First-principles data

TmHgO (1 0 3) surface [#129]
functional: DFT-r2SCAN
specific surface energy: 0.88 J/m²

GeSb3Te6 (01-12) surface [#146]
functional: r2SCAN+rVV10
specific surface energy: 0.24 J/m²

K3BP2 (2 2 -1) surface [#15]
functional: DFT-r2SCAN
specific surface energy: 0.28 J/m²

LuBeGe (10-11) surface [#187]
functional: DFT-r2SCAN
specific surface energy: 1.51 J/m²

DySbTe3 (0001) surface [#160]
functional: r2SCAN+rVV10
remark: may be polar
specific surface energy: 0.24 J/m²

Sc6Sn2O (02-21) surface [#164]
functional: DFT-r2SCAN
specific surface energy: 1.12 J/m²

Hf2CuSi2 (3 0 1) surface [#127]
functional: DFT-r2SCAN
specific surface energy: 1.85 J/m²

Li2Pt2Sn (0001) surface [#164]
functional: r2SCAN+rVV10
specific surface energy: 0.62 J/m²

chalcopyrite CuAlS2 [I-42d], (101) surface
functional: DFT-r2SCAN
specific surface energy: 0.63 J/m²

Gd5Te7 (3 1 -1) surface [#12]
functional: DFT-r2SCAN
specific surface energy: 0.43 J/m²

delta-tungsten mononitride (10-11) surface [#187]
functional: DFT-PBEsol
specific surface energy: 1.78 J/m²

CClF3 [Cmc21], (221) surface
functional: r2SCAN+rVV10
specific surface energy: 0.10 J/m²

InGa2AlO6 (0 1 0) surface [#15]
functional: DFT-PBEsol
specific surface energy: 1.26 J/m²

Ba2ZnSb2 (1 2 0) surface [#72]
functional: DFT-r2SCAN
specific surface energy: 0.46 J/m²

CaBe2Ge2-type GdIr2Si2 (1 1 2) surface
functional: r2SCAN+rVV10
specific surface energy: 2.01 J/m²

tin disulfide (2 1 0) surface [#227]
functional: r2SCAN+rVV10
specific surface energy: 0.53 J/m²